First-principles data

We ran r²SCAN+rVV10 on rhombohedral Re4As6S3 (R3m) and found that its mass density is 8.86 g/cc, its ΔE vs. competing phases is -27 meV per atom and its cohesive energy (E_coh) is 4.87 eV atom⁻¹.
When Tl2Ba5Mn5(SO4)12 (P1) is calculated with r²SCAN+U, the mass density is 4.11 g/cc and the ΔE vs. competing phases is 18 meV per atom.
When tetragonal lithium tungsten oxide (Li4WO5) (I4) is calculated with r2SCAN, the mass density is 5.48 g/cc, the ΔE vs. competing phases is 31 meV per atom and the cohesive energy (E_coh) is 5.20 eV atom⁻¹.
We ran r²SCAN+rVV10 on hexagonal calcium magnesium telluride (CaMg2Te3) (P6_3/mmc) and found that its mass density is 4.67 g/cc, its ΔE vs. competing phases is 38 meV per atom and its cohesive energy (E_coh) is 3.50 eV atom⁻¹.
When trigonal ordered Na0.5Li0.5Hf0.5Zr1.5N3 (P3_112) is calculated with PBEsol, the mass density is 6.65 g/cc and the ΔE vs. competing phases is 48 meV per atom.
We ran r²SCAN+U on monoclinic zinc osmium tungsten oxide (Zn7OsW8O32) (P2) and found that its mass density is 8.29 g/cc and its ΔE vs. competing phases is 43 meV per atom.
We ran r2SCAN on hexagonal Hf5BSb3 (P6_3/mcm) and found that its mass density is 12.09 g/cc, its ΔE vs. competing phases is -10 meV per atom, its cohesive energy (E_coh) is 5.75 eV atom⁻¹ and its density of states at the Fermi level is 0.29 per eV per atom.
When monoclinic titanium vanadium molybdenum oxide (TiV2MoO10) (P2_1) is calculated with r²SCAN+U, the mass density is 3.17 g/cc and the ΔE vs. competing phases is 39 meV per atom.
When hexagonal ordered K0.5Na0.5F (P6_3/mmc) is calculated with r²SCAN+rVV10, the mass density is 2.80 g/cc, the ΔE vs. competing phases is 42 meV per atom and the cohesive energy (E_coh) is 3.89 eV atom⁻¹.
We ran r2SCAN on tetragonal intermetallic ZrGa2Al (I4/mmm) and found that its mass density is 6.25 g/cc, its ΔE vs. competing phases is 92 meV per atom, its cohesive energy (E_coh) is 4.21 eV atom⁻¹ and its density of states at the Fermi level is 0.28 per eV per atom.
When monoclinic Cd5O2(PO4)2 (P2_1/c) is calculated with r²SCAN+rVV10, the mass density is 6.18 g/cc, the ΔE vs. competing phases is 44 meV per atom and the cohesive energy (E_coh) is 4.32 eV atom⁻¹.
We ran r²SCAN+rVV10 on Cs5AgP2 (P63/mmc) and found that its mass density is 4.35 g/cc, its ΔE vs. competing phases is -2 meV per atom and its cohesive energy (E_coh) is 2.17 eV atom⁻¹.